When a (0 0 1)-oriented surface of cubic Mn₃CoSi [P2₁3, #198] (6.0 Å film) is calculated with DFT-r2SCAN, the calculated band gap is 0.00 eV.
When monoclinic Tl₃SeF [P2₁/m, #11] is calculated with BEEF-vdW, the hole mass (harmonic mean over directions) is 0.571 m_e.
When the (0001) surface of CaMg3Cu3 [P63/m] (4.2 Å film) is calculated with SevenNet-0 (machine-learned potential), the surface energy is 0.65 J/m2.
When a neutral Li-on-Fe antisite defect in elpasolite-type K₂LiFeF₆ (40-atom cell) is calculated with DFT-r2SCAN, the calculated widest gap near the Fermi level is 1.542 eV and the calculated gap between filled and empty levels is 0.000 eV.
When a neutral Zr-on-Al antisite defect in trigonal Zr₃IrRhNiAl₃ [P3, #143] (27-atom cell) is calculated with TASK, the density of states within about 0.4 eV of the Fermi level is 0.480 states/eV per atom.
We ran DFT-PBEsol on a (110)-oriented slab of TiRhAs (about 8 Å thick (on the ordered crystal's own axes), with P for the outermost As) and found that its mean distance to the nearest neighbour is 2.421 Å, its height between the outermost atoms is 6.023 Å and its distance from a replaced site to the nearest atom of the rest of the film is 2.464 Å.
We ran r²SCAN+D3(BJ) on a Te dopant on a Se site (next to 1 Sn and 2 Ta) in monoclinic VSn₂TaSe₈ [P2/m, #10] (1 in 16) and found that its lattice constant a is 6.671 Å, its lattice constant b is 3.662 Å, its lattice constant c is 12.10 Å, its mean distance from the doped site to its 3 nearest neighbours is 2.851 Å and its change in volume per atom is 1.673 %.
When a (1 0 0)-oriented surface of tetragonal RuIr₂Co [I4/mmm, #139] (3.7 Å film) is calculated with DFT-HSE06 (remark: doubtful: it includes the strain energy of another functional's geometry), the surface energy is 2.80 J/m2.
As measured, undoped In2Ge2O7 (C2/m) has a band gap of 4.43 eV. When an Ag dopant on an In site in thortveitite-type indium digermanate [C2/m, #12] (1 in 6) is calculated with TM, the calculated widest gap near the Fermi level is 1.181 eV and the calculated gap between filled and empty levels is 0.560 eV.
When a (1 1 0)-oriented surface of monoclinic TiNb₂C₂ [C2/c, #15] (4.4 Å film) is calculated with DFT-HSE06, the work function is 3.09 eV.
When an atomically thin sheet of TeSe₂ is calculated with HSE12, the electron affinity is 5.04 eV.
We ran r²SCAN+SOC on a (1 0 0)-oriented surface of tetragonal BaPdSiGe₂ [I4mm, #107] (4.5 Å film) and found that its work function is 3.54 eV.
We ran mBEEF on a Rh dopant on an Y site in zircon-type yttrium vanadate (1 in 6) and found that its net spin moment of the cell is 4 μB and its largest spin moment on one atom is 2.849 μB.
We ran BEEF-vdW on hexagonal Nb₃S₄ [P6₃/m, #176] and found that its density of states within about 0.4 eV of the Fermi level is 0.408 states/eV per atom.
When a (112̄0)-oriented surface of hexagonal LiAgC₂ [P6̄m2, #187] (3.8 Å film) is calculated with DFT (LDA), the calculated band gap is 2.71 eV.
When the (10-10) surface of Ti6In2N [P-3m1] (15.3 Å film) is calculated with DFT-r2SCAN, the density of states within about 0.2 eV of the Fermi level is 1.233 states/eV per atom.
When Cl substituting for O (site 1 of 3) in HfAsO4F [C2/m] (1 in 16) is calculated with DFT-r2SCAN, the calculated gap between filled and empty levels is 1.228 eV.
We ran DFT-r2SCAN on an Ag dopant on a Ca site in rhombohedral CaTiSb₂ [R3m, #160] (1 in 7) and found that its lattice constant a is 4.075 Å, its lattice constant c is 22.04 Å, its mean distance from the doped site to its 6 nearest neighbours is 3.108 Å and its change in volume per atom is -1.223 %.
When α-dipotassium tetrabromozincate is calculated with PBE0, the calculated widest gap near the Fermi level is 5.705 eV and the calculated gap between filled and empty levels is 5.705 eV.
When trigonal TiSn₃S₈ [P3m1, #156] is calculated with HSE03, the calculated widest gap near the Fermi level is 1.184 eV and the calculated gap between filled and empty levels is 1.184 eV.
When Mg3CdTa2Pd18 [I4mm] is calculated with DFT-r2SCAN, the volume is 15.3 Å³/atom.
When a F dopant on an O site (site 4 of 4) in monoclinic BaRuO₄ [P2₁/c, #14] (1 in 16) is calculated with DFT-PBEsol, the substitution energy is -0.68 eV.
We ran DFT-r2SCAN on the (10-10) surface of Hf3NbAl2 [P-3m1] (8.3 Å film) and found that its density of states within about 0.2 eV of the Fermi level is 0.851 states/eV per atom.
We ran DFT-PBEsol on a (1 1 0)-oriented surface of orthorhombic La₄SbSe₂S [Imma, #74] (15.2 Å film) and found that its calculated band gap is 0.00 eV.
When tetragonal HfTiCu [P4/nmm, #129] is calculated with r²SCAN+rVV10, the volume is 16.7 Å³/atom.
When hexagonal dinickel germanide [P6₃/mmc, #194] is calculated with DFT-r2SCAN, the density of states within about 0.4 eV of the Fermi level is 0.556 states/eV per atom.
When Hf substituting for Y in YIr2Si2 [Cmme] (1 in 6) is calculated with DFT-PBEsol, the density of states within about 0.4 eV of the Fermi level is 0.449 states/eV per atom.
We ran PET-OMat-S (machine-learned potential) on orthorhombic W₂Mo₄RuIr [Pmmm, #47] and found that its formation energy is -0.02 eV/atom.
When a (1 0 0)-oriented surface of tetragonal Li₂MgTiO₄ [I4̄m2, #119] (10.1 Å film) is calculated with DFT-HSE06, the calculated smallest direct gap is 3.736 eV.
When the (10-10) surface of PdNi5 [P-3m1] (4.4 Å film) is calculated with r²SCAN+rVV10, the magnetic moment is 0.79 μB/atom.
When an atomically thin sheet of monoclinic RhTeBr [P2₁/m, #11] (1 layer) is calculated with r²SCAN+D3(BJ), the formation energy is -0.52 eV/atom.
We ran DFT-r2SCAN on a (1 0 0)-oriented surface of tetragonal Mg₃Ge₂ [P4₃2₁2, #96] (10.6 Å film) and found that its density of states within about 0.2 eV of the Fermi level is 0.248 states/eV per atom.